Calculations on Ge₂MoN₄ [P2₁/m] with r²SCAN yield a cell volume per atom of 11.4 Å³ per atom.
Calculations on V2As2O7 [I41md] with r²SCAN+U yield a magnetization M of 0.00 μ_B/atom.
With r²SCAN, we obtain for ZnGeSiO5 [Pcca] a volumetric mass density of 4.51 g/cm3, a ΔE vs. competing phases of 91 meV/atom and a cohesive energy Ec of 5.18 eV atom⁻¹.
Calculations on InTiN₂ [P3] with r²SCAN yield a volumetric mass density of 6.09 g/cm3, a ΔE vs. competing phases of 116 meV/atom, a cohesive energy Ec of 5.09 eV atom⁻¹ and a DOS at EF of 0.24 per eV per atom.
With r²SCAN, we obtain for ZrFeSi [Pnma] (no spin) an enthalpy of formation of -0.63 eV atom⁻¹.
With r²SCAN, we obtain for MnAl₂Sn [P1] a volumetric mass density of 4.83 g/cm3, a ΔE vs. competing phases of 58 meV/atom, a cohesive energy Ec of 3.56 eV atom⁻¹ and a DOS at EF of 0.30 per eV per atom.
Calculations on CsCuGeS₄ [P4₂/mnm] with DD-r²SCANH with spin-orbit coupling yield a calculated band-gap energy of 2.66 eV.
With r²SCAN, we obtain for CuAlW2N4 [Pnnm] an enthalpy of formation of -0.57 eV atom⁻¹.
Calculations on TbInSb₂ [P4/mmm] with r²SCAN+rVV10 (remark: 4f moments left out) yield a magnetization M of 0.00 μ_B/atom.
Calculations on Fe₃ScRh₂O₉ [P6₃/mcm] with r²SCAN+U yield a volumetric mass density of 5.67 g/cm3 and a ΔE vs. competing phases of 56 meV/atom.
Calculations on LiTmTa₅ [P4mm] with r²SCAN yield an enthalpy of formation of 0.13 eV atom⁻¹.
With GGA-PBEsol, we obtain for Sc2ZrFe3Ge3 [Pnma] a shear modulus μ of 72 GPa and a tensile modulus of 186 GPa.
With r²SCAN, we obtain for SrBi₂NiSe₅ [Cmcm] a site magnetic moment (max.) of 1.39 Bohr magnetons, a saturation magnetization of 0.00 T and a ferromagnetic stabilization energy relative to the lowest competing magnetic order of -17 meV per magnetic atom.
Calculations on SiTe₂Se₂ [P2₁] with r²SCAN+rVV10 yield a cell volume per atom of 31.7 Å³ per atom.
Calculations on YVCo₃ [R3̄m] with r²SCAN yield a cell volume per atom of 15.6 Å³ per atom.
Calculations on YMoSbO₇ [P2₁/c] with r²SCAN+rVV10 yield a cell volume per atom of 12.4 Å³ per atom.
With r²SCAN, we obtain for Fe₆Pd [C2/m] a cell volume per atom of 12.4 Å³ per atom.
Calculations on MnO [I4̄m2] (transition: Néel) with r²SCAN fit to orders yield a mean-field Néel temperature T_N from energy mapping of 663 K, a Curie-Weiss temperature from energy mapping of -1828 K, a width of the magnon spectrum from mapping the energies of magnetic orders onto a spin model of 124 meV and a magnon velocity from energy mapping of 42.2 km s⁻¹. Experimentally, MnO (fcc, Fm-3m) has a Curie-Weiss temperature of -610 K.
With r²SCAN, we obtain for the (110) surface of TaRu3 [Pm-3m] a surface energy σ of 2.80 J/m².
Calculations on ZrNbMoS₅ [C2/c] with r²SCAN+rVV10 yield a magnetization M of 0.00 μ_B/atom.
Calculations on Na₃CrF₅ [Cm] with r²SCAN+U yield a site magnetic moment (max.) of 3.12 Bohr magnetons, a saturation magnetization of 0.00 T and a ferromagnetic stabilization energy relative to the lowest competing magnetic order of -15 meV per magnetic atom.
With r²SCAN+rVV10, we obtain for Ti₂TaS₅ [P3̄m1] (remark: the magnetic order is undecided) a magnetization M of 0.03 μ_B/atom.
Calculations on Mn₂InUO₆ [R3] with r²SCAN+U yield a site magnetic moment (max.) of 4.15 Bohr magnetons, a saturation magnetization of 0.09 T and a ferromagnetic stabilization energy relative to the lowest competing magnetic order of -21 meV per magnetic atom.
With r²SCAN, we obtain for RbCr8O16 [P4/n] an enthalpy of formation of -2.22 eV atom⁻¹.
With HSE, we obtain for LiMoAsS [R3m] a calculated band-gap energy of 1.43 eV.
With r²SCAN+rVV10, we obtain for TiTe3 [P21/m] a cell volume per atom of 27.2 Å³ per atom.
With r²SCAN+U, we obtain for CaYNiF7 [P21] a cell volume per atom of 12.6 Å³ per atom.
Calculations on TiGeO₂ [Pmmn] with r²SCAN+U yield a volumetric mass density of 4.64 g/cm3, a ΔE vs. competing phases of 236 meV/atom and a DOS at EF of 0.19 per eV per atom.
Calculations on Sr₃MnSbF₅ [P6₃mc] with r²SCAN+U yield an enthalpy of formation of -3.25 eV atom⁻¹.
With r²SCAN, we obtain for Au₂RuO₃ [C2/m] a site magnetic moment (max.) of 0.80 Bohr magnetons, a saturation magnetization of 0.00 T and a ferromagnetic stabilization energy relative to the lowest competing magnetic order of -39 meV per magnetic atom.
Calculations on Ga₂IrO₆(101̄0) surface [P321] with r²SCAN yield a surface energy σ of 1.37 J/m².
Calculations on CsIn(AsO₄)F [Pna2₁] with HSEsol yield a calculated minimum vertical gap between the valence and conduction bands of 4.95 eV, a volumetric mass density of 4.96 g/cm3 and a ΔE vs. competing phases of -26 meV/atom.